When Mg3FeO4 (C2/m) (temperature: 300) is calculated with r2SCAN+U, the four-phonon contribution to the total scattering rate of heat-carrying phonons at 300 K (BTE, r2SCAN+U) is 7.2 % and the r2SCAN+U BTE phonon MFP at 50% thermal conductivity accumulation at 300 K is 45.0 nm.
We ran r2SCAN+U on Al₂VO₅ (aluminum vanadium oxide) (C2/c, No. 15) (temperature: 300) and found that its four-phonon contribution to the total scattering rate of heat-carrying phonons at 300 K (BTE, r2SCAN+U) is 4.0 % and its r2SCAN+U BTE phonon MFP at 50% thermal conductivity accumulation at 300 K is 44.5 nm.
We ran r2SCAN+U on NbCu₂LaBa₂O₈ (Ima2, No. 46) (temperature: 300) and found that its four-phonon contribution to the total scattering rate of heat-carrying phonons at 300 K (BTE, r2SCAN+U) is 7.3 % and its r2SCAN+U BTE phonon MFP at 50% thermal conductivity accumulation at 300 K is 8.8 nm.
We ran r2SCAN+U on Ni₂TiO₄ (nickel titanium oxide) (Fd3̄m, No. 227) (temperature: 300) and found that its four-phonon contribution to the total scattering rate of heat-carrying phonons at 300 K (BTE, r2SCAN+U) is 4.0 % and its r2SCAN+U BTE phonon MFP at 50% thermal conductivity accumulation at 300 K is 145.7 nm.
We ran r2SCAN+U on MgNi₂F₆ (magnesium nickel fluoride) (P4₂/mnm, No. 136) (temperature: 300) and found that its four-phonon contribution to the total scattering rate of heat-carrying phonons at 300 K (BTE, r2SCAN+U) is 7.5 % and its r2SCAN+U BTE phonon MFP at 50% thermal conductivity accumulation at 300 K is 29.1 nm.
We ran r2SCAN+U on ScVO₃ (scandium vanadium oxide) (Ibca, No. 73) (temperature: 300) and found that its four-phonon contribution to the total scattering rate of heat-carrying phonons at 300 K (BTE, r2SCAN+U) is 2.1 % and its r2SCAN+U BTE phonon MFP at 50% thermal conductivity accumulation at 300 K is 86.5 nm.
When Fe2GeO4 (Fd-3m) (temperature: 300, grain: 50) is calculated with r2SCAN+U, the four-phonon contribution to the total scattering rate of heat-carrying phonons at 300 K (BTE, r2SCAN+U) is 3.6 %, the r2SCAN+U BTE phonon MFP at 50% thermal conductivity accumulation at 300 K is 45.8 nm and the fraction of bulk lattice thermal conductivity retained at a grain size of 50 nm (300 K, r2SCAN+U) is 52.1 %.
We ran r2SCAN+U on BeGa₂O₄ (beryllium gallium oxide) (Pnma, No. 62) and found that its four-phonon contribution to the total scattering rate of heat-carrying phonons at 300 K (BTE, r2SCAN+U) is 5.0 %.
We ran r2SCAN+U on Zn₂Mo₃O₈ (zinc molybdenum oxide) (P6₃mc, No. 186) and found that its four-phonon contribution to the total scattering rate of heat-carrying phonons at 300 K (BTE, r2SCAN+U) is 4.8 % and its enhancement of lattice thermal conductivity by isotopic purification at 300 K (r2SCAN+U) is 2.27 %.
When Cu₂Cd₃P₄O₁₆ (P1, No. 1) is calculated with r2SCAN+U, the four-phonon contribution to the total scattering rate of heat-carrying phonons at 300 K (BTE, r2SCAN+U) is 16.8 %.
When Cu₂CdO₄ (copper cadmium oxide) (I4₁/a, No. 88) is calculated with r2SCAN+U, the four-phonon contribution to the total scattering rate of heat-carrying phonons at 300 K (BTE, r2SCAN+U) is 5.6 %.
We ran r2SCAN+U on YCu3Cr4O12 (Im-3) and found that its four-phonon contribution to the total scattering rate of heat-carrying phonons at 300 K (BTE, r2SCAN+U) is 7.5 %.